1. AlCl2(ads) on NiAl(110) with Al/Ni termination: rev-vdW-DF2 shortest Al–Ni bond length between adsorbate and surface 2.43 angstrom, shortest Al-Al bond length at the adsorbate/surface interface 2.82 angstrom, shortest Cl–Al bond length between adsorbate and surface 2.63 angstrom, maximum Al-Cl bond length within the adsorbate 2.22 angstrom